According to r2SCAN+rVV10, N2O on partially silylated alpha-cristobalite SiO2(101) with 2.4 OSiMe3 and 2.4 OH per nm² (coverage 0.61 per nm², intact) (remark: one of several forms of this termination; at best metastable, as a reacted form is lower in r2SCAN+rVV10) has an adsorption-induced deformation energy of the surface of 0.04 eV, an adsorbate preparation energy of 0.00 eV, an adsorbate-slab interaction energy, excluding deformation energies of -0.41 eV, an Ec^nl contribution to E_ads of -0.20 eV, a ΔZPE of adsorption of 0.03 eV and a top harmonic vibrational wavenumber of the adsorbate of 2368 cm^-1.
According to r2SCAN+rVV10, EtSH adsorbed on Si(100)-(2×1), with one OH and one H on each dimer, and every OH on the same side of the row (coverage 0.85 per nm², intact) has an adsorption-induced deformation energy of the surface of 0.07 eV, an adsorbate preparation energy of 0.01 eV, an adsorbate-slab interaction energy, excluding deformation energies of -0.64 eV and an Ec^nl contribution to E_ads of -0.21 eV.
At the r2SCAN+rVV10 level, AlMe2Cl adsorbed on hydroxylated α-Al2O3(0001), with 5.1 terminal OH and 5.1 bridging OH per nm² (coverage 0.73 per nm², intact) shows an adsorption-induced deformation energy of the surface of 0.54 eV, an adsorbate preparation energy of 0.44 eV, an adsorbate-slab interaction energy, excluding deformation energies of -2.87 eV and an Ec^nl contribution to E_ads of -0.34 eV.
According to r2SCAN+rVV10, Hf(NEtMe)4 adsorbed on hydroxylated monoclinic HfO2(-111), with 2.3 terminal OH and 2.3 bridging OH per nm² (coverage 0.76 per nm², intact) has an adsorption-induced deformation energy of the surface of 1.60 eV, an adsorbate preparation energy of 3.64 eV, an adsorbate-slab interaction energy, excluding deformation energies of -7.71 eV and an Ec^nl contribution to E_ads of -1.37 eV.
At the r2SCAN+rVV10 level, β-phase Si3N4(0001) with 6.0 NH2 and 6.0 NH per square nanometre and MoCl5 adsorbed on it (coverage 0.67 per nm², intact) (remark: the gap nearly closes, so it's sensitive to the cell and method) shows an adsorption-induced deformation energy of the surface of 0.41 eV, an adsorbate preparation energy of 0.63 eV, an adsorbate-slab interaction energy, excluding deformation energies of -2.54 eV, an Ec^nl contribution to E_ads of -0.48 eV, a ΔZPE of adsorption of 0.02 eV and a top harmonic vibrational wavenumber of the adsorbate of 383 cm^-1.
At the r2SCAN+rVV10 level, H2O adsorbed on AlN(0001), with OH on three in four of the top Al atoms and H2O on the rest (coverage 1.00 per nm², intact) (remark: the slab has an unscreened polarization field; the surface is metastable, as it has a lower form) shows an adsorption-induced deformation energy of the surface of 2.14 eV, an adsorbate preparation energy of 0.17 eV, an adsorbate-slab interaction energy, excluding deformation energies of -3.14 eV, an Ec^nl contribution to E_ads of -0.11 eV, a ΔZPE of adsorption of 0.14 eV and a top harmonic vibrational wavenumber of the adsorbate of 2920 cm^-1.
According to r2SCAN+rVV10, EtNH2 adsorbed on bare anatase TiO2(101) (coverage 0.86 per nm², intact) has an adsorption-induced deformation energy of the surface of 0.25 eV, an adsorbate preparation energy of 0.03 eV, an adsorbate-slab interaction energy, excluding deformation energies of -1.80 eV and an Ec^nl contribution to E_ads of -0.27 eV.